First-principles data

4H-carborundum, point defect Cᵢ, 4H polytype, charge +2, Cs symmetry, local vibrational mode: the highest of 2, mainly a stretch of C-C by r²SCAN -> fraction of the mode's kinetic energy on one C atom 1.27 Å from the defect C atom 0.50, mode kinetic energy fraction on the defect C 0.50, polar angle θ of the displacement relative to c (defect C) 57 degrees